Computed values

Crystal, Symmetry, System, Theory, Remark, Ionization energy [eV]
Ga2CS(11-20) slab, #160, 8.8 Å thin film, DFT (PBE), -, 4.98
SrI2, Pnma, "(100) surface, 6.3 Å film", DFT (PBE), -, 6.42
thallium(I) oxide, #166, "2D sheet, thickness of 3 layers", r2SCAN+D3(BJ), -, 4.92
InGaSe2, #186, "2D sheet, thickness of 2 layers", HSEsol, doubtful, 5.93
WSTe, #160, "2D sheet, layer count 1", DFT-LDA, doubtful, 6.00
InGa2PAs2, P3m1, "(11-20) surface, 8.1 Å film", DFT (r2SCAN), -, 5.33
alpha-lead(II) oxide, -, "2D sheet, thickness of 2 layers", DFT (r2SCAN), -, 4.47
BaZnAsF(100) slab, #129, 6.3 Å thin film, DFT (PBEsol), -, 3.50